Calculated properties

DFT-PBEsol gives Fe3Pt2CoMn2 (Amm2, orthorhombic) a net magnetization of 2.21 μ_B/atom.
DFT-r2SCAN predicts that Mo5NbTi (Fmm2, orthorhombic) (-0.5% strain applied along the [010] axis) has a computed band gap of 0.00 eV.
DFT (LDA) gives Mo3W4 (R-3m, rhombohedral) a DOS near E_F (about ±0.2 eV) of 0.526 states/eV per atom.
HSE06+BSE predicts that α-tin selenide has a median optical excitation energy of 2.873 eV.
DFT-PBEsol gives CdPb2S3 (I4/mmm, tetragonal) ((110) biaxial strain, ε = +1%) a volume per atom of 24.4 Å³ per atom.
DFT-HSE06 predicts that ordered Ba0.5Sr0.5Cd (R3m, rhombohedral) (in the unit cell of BaSrZn2) has a computed band gap of 0.00 eV.
TASK gives PbSrSCl2 (P2/m, monoclinic) a hole eff. mass (directional harmonic avg.) of 1.588 m_0.
BLYP predicts that GaHf4S8 (F-43m, cubic) (remark: without LO-TO splitting) has a highest optical phonon frequency at Γ of 311 cm-1.
TM gives PbCa3Se4 (I4/mmm, tetragonal) (remark: doubtful: it includes the strain energy of another functional's geometry) a ΔE relative to the P4/mmm configuration of -0.546 meV per atom.
DFT-r2SCAN predicts that Ni2PtCoSi4 (Amm2, orthorhombic) (Amm2 ordering, 60% unlike pairs) has a computed band gap of 0.00 eV.
DFT-r2SCAN predicts that Zn7Fe (Fm-3m, cubic) has a net magnetization of 0.31 μ_B/atom.
PET-OMat-S (machine-learned potential) gives ZnFeMn2C (P4/mmm, tetragonal) a bulk modulus B of 149 GPa.
LAK gives Rb3MnO4 (I-42m) (at 2 GPa) a highest spin moment of any atom of 1.719 Bohr magnetons.
DFT-HSE06 gives Nb11W (Immm) (remark: doubtful: it includes the strain energy of another functional's geometry) a formation energy from the elements of 0.00 eV/atom.
vdW-DF-C09 predicts that Mg2VO3 (Immm) has an effective mass of electrons of 0.38 m_0.
r2SCAN+D3(BJ) gives ScSb3S2Se2Te2 (Cm) a formation energy from the elements of -0.67 eV/atom.
DFT-HSE06 gives TaLi7O6 (R3, rhombohedral) ((10-10) biaxial strain, ε = +0.5%) a volume per atom of 9.2 Å³ per atom.
SevenNet-l3i5 (machine-learned potential) predicts that ordered Zn0.5Hg0.5S0.25Te0.75 (R3m, rhombohedral) has a volume per atom of 30.5 Å³ per atom.
DFT-HSE06 gives C4H12F4O2S2Pb2 (P-1, triclinic) (at a pressure of 4.5 GPa) a computed band gap of 5.10 eV.
SCAN predicts that Ti2CrSiC4 (P3m1, trigonal) (in the unit cell of WTi2SiC4) has a net magnetization of 0.25 μ_B/atom.
DFT-PBEsol predicts that Pb2Zn4SSe5 (Cm) has a computed minimum vertical band gap of 1.620 eV.
DFT-r2SCAN predicts that Bi4SiS4 (Cc, monoclinic) has a formation energy from the elements of -0.25 eV/atom.
DFT-PBEsol predicts that Cu4RuTa (F-43m, cubic) has a DOS near E_F (about ±0.2 eV) of 0.631 states/eV per atom, a VRH shear modulus G of 87.42 GPa, an isotropic Young's modulus in the Voigt–Reuss–Hill (VRH) scheme of 232.3 GPa, an elastic stiffness constant C11 of 370.1 GPa, an elastic stiffness constant C12 of 154.2 GPa and an elastic stiffness constant C44 of 75.88 GPa.
DFT-r2SCAN gives Sr2ZnBN3 (P4/mmm) a formation energy from the elements of -0.71 eV/atom.
AM05 gives rutile VO2 (P42/mnm) (+3.38% shear strain between [110] and [001]) a net magnetization of 0.33 μ_B/atom.
MVS gives Si2BiO3 (Cmcm) a DOS near E_F (about ±0.4 eV) of 0.231 states/eV per atom.
DFT-PBEsol predicts that CaCd3O4 (Cmmm, orthorhombic) ((001) biaxial strain, ε = +0.5%) has an energy difference ΔE with respect to the unstrained lattice of 0.365 meV per atom and an average in-plane stress (σ_xx + σ_yy)/2 (tensile > 0) of 1.055 GPa.
In experiments on Co2O3 (phase not stated), the density is 5.18 g/cm³ (given as specific gravity). DFT-PBEsol gives Co2O3 (cobalt(III) oxide) (Ia-3, cubic) a density ρ of 6.404 g/cc, an average nearest-neighbour interatomic distance of 1.837 angstrom, a lattice parameter along the a axis of 8.828 angstrom and a mean distance d_avg of the 6 nearest atoms from the Co site of 1.903 angstrom.
PET-OMat-S (machine-learned potential) predicts that AlPt2Ca2 (Immm, orthorhombic) (+0.75% strain applied along the [001] axis) has a volume per atom of 21.8 Å³ per atom.
DFT-HSE06 predicts that LuBiO4 (P21/c) has a computed band gap of 2.37 eV.
In the lab, EuOBr (P4/nmm) shows a density of 6.67 g/cm³. DFT-PBEsol gives EuOBr (europium oxybromide) (R-3m, rhombohedral) a density ρ of 6.335 g/cc, an average nearest-neighbour interatomic distance of 2.527 angstrom, a lattice parameter along the a axis of 3.883 angstrom, a lattice constant c of 29.86 angstrom and a mean distance d_avg of the 10 nearest atoms from the Br site of 3.453 angstrom.
DFT (LDA) predicts that PtCo2FeN (P4/mmm, tetragonal) (at a pressure of 12 GPa) has a net magnetization of 1.10 μ_B/atom.